DFT results

Within hybrid DFT (HSE06), the (112) surface of alpha-KHF2 (I4/mcm) (ending in F over K2H2F2, from the bulk band edges) is found to have an ionization energy of 9.12 eV.

the monoclinic LaP2(110) surface (Cc) (half a plane of P termination above P and LaP, from the bulk band edges) was studied in DFT (r2SCAN), where its ionization energy equals 4.36 eV.

Within DFT (r2SCAN), the (110) surface of LiGaSiO4 (Pna21) (ending in Li over O and LiO, from the bulk band edges) is found to have an ionization energy of 7.80 eV.

Within DFT (r2SCAN), the tetragonal LaZnSbO(101) surface (P4/nmm) (Sb termination above ZnO, from the bulk band edges) is found to have an ionization energy of 4.26 eV.

the triclinic ordered Sb2Se0.75S2.25(01-1) surface (P-1) (2 S termination above Se, from the bulk band edges) was studied in hybrid DFT (HSE06), where its ionization energy equals 6.23 eV.

The (001) surface of TlGaI4 (P21/c) (ending in I over I, from the bulk band edges) was studied in hybrid DFT (HSE06), where its ionization energy equals 7.02 eV.

Within hybrid DFT (HSE06), the (001) surface of La2SnO2S3 (Pnma) (ending in half a plane of La4S6 over Sn, from the bulk band edges) is found to have an ionization energy of 5.39 eV.

the hexagonal BaSn3O4(11-20) surface (P-62c) (half a plane of Sn termination above Sn, half a plane of O, O, half a plane of Sn and BaO, from the bulk band edges) was studied in DFT (r2SCAN), where its ionization energy equals 5.18 eV.

the tetragonal Ag2CuVTe4(111) surface (P-42m) (Ag2Cu termination above 3 Te, from the bulk band edges) was studied in r2SCAN+rVV10, where its ionization energy equals 5.56 eV.

the orthorhombic RbCdZrF7(110) surface (Cmcm) (half a plane of Rb termination above F, from the bulk band edges) was studied in hybrid DFT (HSE06), where its ionization energy equals 9.59 eV.

Within hybrid DFT (HSE06), the orthorhombic Ca2Ga2O5(010) surface (Ima2) (half a plane of O termination above O, from the bulk band edges) is found to have an ionization energy of 7.21 eV.

Within DFT (r2SCAN), the monoclinic CuTh2(PO4)3(100) surface (C2/c) (half a plane of O termination above P, from the bulk band edges) is found to have an ionization energy of 5.68 eV.